Computed values

crystal & symmetry & system & theory & mean distance to the nearest neighbour [Å] & distance between the film's outermost nuclei [Å] & shortest distance between two atoms [Å] \\
\hline
Ga₃Mg₂Pd(101̄0) slab & #194 & 9.0 Å thick film & DFT-r2SCAN & 2.709 & 8.068 & 2.540 \\